Simulation summary

- hafnium substituting for tungsten next to one hydrogen adatom in free-standing monolayer 2H-WSe2: HSE06 (remark: the same atoms are lower as another defect; such sites, shapes and spins missed their lab check) separation between the Hf atom and its closest neighbour, H, for q = 0 2.04 Å, Bader charge of the Hf atom in charge state 0 1.83 e, separation between the H atom and its closest neighbour, Se, for q = 0 1.59 Å, Bader charge of the H atom in charge state 0 -0.09 e, total spin magnetization for charge state -1 0.0 μ_B, separation between the Hf atom and its closest neighbour, H, for q = -1 2.01 Å